DFT results

crystal  space group  case  functional  calculated band gap E_g [eV]
RuPd5GeSi2  Amm2  -  GGA-PBEsol  0.0
MgSiF₆  #148  -  r²SCAN  9.0
Na2CdSiSeTe3  Cm  -  r²SCAN0+SOC  2.2
MnCoNiSn  F-43m  on the lattice of MnCoNiAl  HISS  0.0